Computed values

| crystal | space group | case | method | remark | result |
|---|---|---|---|---|---|
| stannite-type SnHgCu$_2$Se$_4$ | - | Nb-for-Sn substitution ($\mathrm{Nb_{Sn}}$), 1 in 4 | DFT (LDA) | doubtful | net spin magnetic moment per cell 0.370 Bohr magnetons; maximum local spin moment 0.175 Bohr magnetons |
| Mg2Cd3S4Se | R3m | Mn substituting for Cd (site 3 of 3), 8.33% Mn | SCAN+rVV10 | - | net spin magnetic moment per cell 4.999 Bohr magnetons; maximum local spin moment 4.403 Bohr magnetons |
| SrH$_2$O$_2$ | Pnma, No. 62 | K-for-Sr substitution ($\mathrm{K_{Sr}}$), 1 in 8 | DFT-PBEsol | - | net spin magnetic moment per cell 0.986 Bohr magnetons; maximum local spin moment 0.086 Bohr magnetons |
| VTiO$_3$ | P1, No. 1 | Pt-for-Ti substitution ($\mathrm{Pt_{Ti}}$) (site 3 of 4), 1 in 8 | DFT (r2SCAN) | not the ground state; doubtful: two programs disagree under PBEsol | net spin magnetic moment per cell 18 Bohr magnetons |
| TaNb2MoS8 | P-6m2 | Sc substituting for Ta, 1 in 4 | HSE06+D3(BJ) | doubtful | net spin magnetic moment per cell 7.692 Bohr magnetons |
| YCu2BiO2Se2 | P4mm | Zr substituting for Y, 1 in 4 | MS0 | doubtful: the moment doesn't fit the electron count, so bands are partly filled on this k-mesh | net spin magnetic moment per cell 0.771 Bohr magnetons; maximum local spin moment 0.407 Bohr magnetons |
| CuSr$_2$LiO$_4$ | P4/mmm, No. 123 | Mg-for-Li substitution ($\mathrm{Mg_{Li}}$), 1 in 4 | PBEsol+SOC | doubtful | net spin magnetic moment per cell 0.241 Bohr magnetons; maximum local spin moment 0.063 Bohr magnetons; magnitude of the largest atomic orbital magnetic moment 0.013 Bohr magnetons |
| β-ytterbium borate | - | Si-for-B substitution ($\mathrm{Si_{B}}$), 1 in 8 | TPSS | 4f moments left out | net spin magnetic moment per cell 1 Bohr magnetons; maximum local spin moment 0.262 Bohr magnetons |
| monoclinic sodium hydroxide | - | Mg-for-Na substitution ($\mathrm{Mg_{Na}}$), 1 in 8 | hybrid DFT (HSE06) | doubtful | net spin magnetic moment per cell 0.250 Bohr magnetons; maximum local spin moment 0.002 Bohr magnetons |
| glaserite-type Mo$_2$NaK$_3$O$_8$ | P$\bar{3}$m1, No. 164 | N-for-O substitution ($\mathrm{N_{O}}$) (3-fold site), 1 in 24 | MS-PBEl | - | net spin magnetic moment per cell 1 Bohr magnetons; maximum local spin moment 0.523 Bohr magnetons |
| TiSn$_2$O$_4$ | P4$_2$/mbc, No. 135 | Hf-for-Sn substitution ($\mathrm{Hf_{Sn}}$), 1 in 8 | hybrid DFT (HSE06) | doubtful: a hybrid seldom loses a moment, so this one has probably kept a false state from its start | net spin magnetic moment per cell 0.000 Bohr magnetons; maximum local spin moment 0.443 Bohr magnetons |
| IrLaH$_6$ | R$\bar{3}$m, No. 166 | Hf-for-La substitution ($\mathrm{Hf_{La}}$), 1 in 4 | DFT-PBEsol | doubtful | net spin magnetic moment per cell 0.499 Bohr magnetons; maximum local spin moment 0.218 Bohr magnetons |
| ZnMgRb$_2$F$_6$ | P4/mmm, No. 123 | Ga-for-Zn substitution ($\mathrm{Ga_{Zn}}$), 1 in 4 | DFT-PBEsol | - | net spin magnetic moment per cell 1 Bohr magnetons; maximum local spin moment 0.388 Bohr magnetons |
| RbEuAsS3 | P21/c | neutral Eu vacancy, 24-atom cell | DFT (r2SCAN) | - | net spin magnetic moment per cell 19 Bohr magnetons; maximum local spin moment 6.565 Bohr magnetons |
| stannite SnCdCu$_2$Te$_4$ | - | Ti-for-Cd substitution ($\mathrm{Ti_{Cd}}$), 1 in 4 | hybrid DFT (HSE06) | doubtful | net spin magnetic moment per cell 0.250 Bohr magnetons; maximum local spin moment 0.752 Bohr magnetons |
| wurtz-stannite CdAg$_2$SiS$_4$ | - | Bi-for-Si substitution ($\mathrm{Bi_{Si}}$), 1 in 4 | OFR2 | - | net spin magnetic moment per cell 0.997 Bohr magnetons; maximum local spin moment 0.132 Bohr magnetons |
| FeLaCa$_2$O$_6$ | R$\bar{3}$, No. 148 | neutral Ca-on-La antisite defect ($\mathrm{Ca_{La}}$), 40-atom cell | DFT-PBEsol | not the ground state | net spin magnetic moment per cell 13 Bohr magnetons; maximum local spin moment 2.302 Bohr magnetons |
| Cu2SnBr6 | - | neutral Br vacancy in a sheet, 36-atom cell | DFT-PBEsol | doubtful | net spin magnetic moment per cell 0.500 Bohr magnetons; maximum local spin moment 0.084 Bohr magnetons |
| cubic strontium titanate | - | Mn-for-Ti substitution ($\mathrm{Mn_{Ti}}$), 1 in 8 | DFT-PBEsol | - | net spin magnetic moment per cell 3 Bohr magnetons; maximum local spin moment 2.325 Bohr magnetons |
| fluorite uranium dioxide | - | Cl-for-O substitution ($\mathrm{Cl_{O}}$), 1 in 16 | PBEsol+U | - | net spin magnetic moment per cell 17 Bohr magnetons; maximum local spin moment 1.820 Bohr magnetons |
| Mg2IrInO6 | R3 | neutral Ir interstitial, 40-atom cell | DFT (r2SCAN) | not the ground state | net spin magnetic moment per cell 3 Bohr magnetons; maximum local spin moment 0.565 Bohr magnetons |
| MnCa$_2$Se$_3$ | Cmcm, No. 63 | Ga-for-Mn substitution ($\mathrm{Ga_{Mn}}$), 1 in 6 | DFT-PBEsol | - | net spin magnetic moment per cell 24 Bohr magnetons; maximum local spin moment 4.019 Bohr magnetons |
| MoWS$_2$Se$_2$ | P$\bar{6}$m2, No. 187 | vanadium-for-W substitution (next to 6 S), 1 in 6 | vdW-DF-C09 | doubtful | net spin magnetic moment per cell 0.001 Bohr magnetons; maximum local spin moment 0.000 Bohr magnetons |
| triclinic CuB₂SnO₆ | P-1 | neutral missing oxygen atom (VO) (site 2 of 3), cell size N_atoms = 30 | r2SCAN+rVV10 | - | net spin magnetic moment per cell 1 Bohr magnetons; maximum local spin moment 0.503 Bohr magnetons |